DFT results

We ran r²SCAN+SOC on ordered Hf<sub>1.5</sub>Ti<sub>0.5</sub>BiP (P3m1, No. 156) and found that its DOS within ~0.2 eV of E<sub>F</sub> is 0.253 states/eV per atom.
We ran PBEsol on the (10-10) LaVN<sub>2</sub> surface (P3<sub>1</sub>21, No. 152) (d<sub>slab</sub> = 16.0 Å) and found that its DOS within ~0.2 eV of E<sub>F</sub> is 0.578 states/eV per atom and its spin polarisation in the vicinity of the Fermi level is -0.85 %.